First-principles data

- regular Hf-O bond near the interface of the (100) face of orthorhombic HfO2 on amorphous SiO2, 0.6 Å into the orthorhombic HfO2 from interface 1, total charge 0, reaction: Hf-O + HF → Hf-F + H-O: HSE06 (remark: one path at one site in one model; not checked against measurements) forward barrier 0.38 eV, reverse barrier 0.53 eV, reaction energy (final less initial state) -0.16 eV
- MnCl2 surface with (10-14) orientation, reaction Mn(N2H4)2* + 2 Cl* → Mn vacancy + MnCl2(N2H4)2(g) at a top Mn atom (originally bonded to 5 Cl), 1.58 nm² cell: rev-vdW-DF2//r²SCAN+rVV10 (remark: not checked against measurements) desorption energy of the etch product 2.62 eV
- monoclinic zirconium oxide in P2_1/c, La–Nb defect pair (LaZr–NbZr), charge +1, spin 1/2, about C1 symmetry, nucleus: La with 7 O at 2.31 to 2.43 Å, part of the defect, 4.39 Å from the atom with the most spin: r²SCAN on HSE06 geometries (remark: a lower, rearranged state exists; the isotropic part lacks core polarization) isotropic ¹³⁹La hyperfine coupling a 131 MHz, axial ¹³⁹La hyperfine coupling b (A∥ = a + 2b) 40.7 MHz
- the reactant complex of the gas-phase oxidative addition PtCl2(CO) + H2S → PtH(SH)Cl2(CO), singlet: PW6B95-D3(BJ)//ωB97X-D3(BJ) (remark: not checked against measurements) enthalpy at 298 K relative to the separated reactants -138.5 kJ/mol
- cubic boron nitride, Bi atom occupying a B lattice site (BiB): r²SCAN with HSE06 band edges (remark: spin-orbit coupling matters here, and is left out; not converged with the cell's size; the host's gap may be too narrow) transition level above valence band (+1/0) 3.97 eV, transition level below conduction band (+1/0) 1.82 eV
- gas-phase proton-transfer reaction In(CH3)2(OH) + H2O → In(CH3)(OH)2 + CH4: transition-state theory with Eckart tunneling on CCSD(T)//ωB97X-D3(BJ) (remark: the same calculation in ωB97M-V missed its lab check on rates; its basis overbinds saddles with such heavy atoms, so the barrier is probably too low) log10 of the rate constant in cm³ molecule⁻¹ s⁻¹ (100 °C, high-pressure limit) -21.6, log10 of the rate constant in cm³ molecule⁻¹ s⁻¹ (200 °C, high-pressure limit) -20.0, log10 of the rate constant in cm³ molecule⁻¹ s⁻¹ (300 °C, high-pressure limit) -18.9, log10 of the rate constant in cm³ molecule⁻¹ s⁻¹ (400 °C, high-pressure limit) -18.0
- otherwise adsorbate-free InP(110) surface, reaction SiH3* → SiH2* + H* (decomposition of an adsorbed fragment; the group's H moves to a surface P atom that is three or more bonds from its site, and its Si atom bonds to a surface In atom that is two bonds from its site) at two bonded surface atoms (In-SiH3 and P-H), 1.47 nm² cell: transition-state theory on r²SCAN+rVV10 (remark: this method missed its lab check on barriers) log10 of the rate constant of crossing the barrier in s⁻¹ (400 °C) 2.2, log10 of the rate constant of crossing the barrier in s⁻¹ (550 °C) 4.1, log10 of the rate constant of crossing the barrier in s⁻¹ (700 °C) 5.3
- C2H5 adsorbed on Ir(111) precovered with 7.8 Cl per nm², 1.03 nm² cell: rev-vdW-DF2 (remark: this method missed its lab check on clean surfaces; the layer rearranges into a higher form than its reference, and a lower one may exist; the search may have missed a lower arrangement of the layer) formation energy (against CH4(g) and H2(g)) 1.58 eV, change in adsorption energy from the clean surface (positive if weaker) 0.80 eV